Calculated properties

Calculations on Li3PbI5 (Cm) with r2SCAN+rVV10 yield a density ρ of 4.88 g/cm^3, an E_compound − E_competing phases of 33 meV/atom and a cohesive energy per atom of 2.81 eV atom⁻¹. Calculations on NaLaS2 (R-3m) with r2SCAN meta-GGA yield a volume per atom of 26 Å^3/atom. Calculations on NaReN2 (P21/m) with r2SCAN meta-GGA yield a volume per atom of 11 Å^3/atom. Calculations on HgZn4Cl6 (P-4m2) (wavelength: 633, thickness: 10) with r2SCAN, from the optical spectrum yield an ωp,intra of 3.36 eV. With r2SCAN meta-GGA, we obtain for MoTcRh2 (P4/mmm) a formation energy of -0.2 eV atom⁻¹. With HSE06 hybrid DFT, we obtain for Tl2ScInCl6 (Fm-3m) a theoretical energy band gap of 2.8 eV. With r2SCAN+rVV10, we obtain for beta-Al2TiO5 a volume per atom of 10 Å^3/atom. Experiment gives CdIn2Te4 (I-4) an electron mass of 0.15 m_e (approximate, thermoelectric power). With r2SCAN+rVV10, we obtain for defect chalcopyrite CdIn2Te4 (I-4) an electron DOS mass of 0.14 m0, a minimum directional electron effective mass of 0.13 m0, an electron effective mass in the heaviest direction of 0.19 m0, a vertical energy gap from the conduction band edge to the next band up of 0.65 eV, a m*_DOS,h of 1.21 m0 and a hole effective mass in the lightest direction of 0.50 m0.